DFT results

* pyrochlore Y2Ti2O7 (Fd-3m): r2SCAN (on a learned potential's structures, which DFT didn't relax again where its forces were small, with any size correction from that potential's own relaxations) migration barrier E_m for 3D O diffusion by the vacancy mechanism 0.31 eV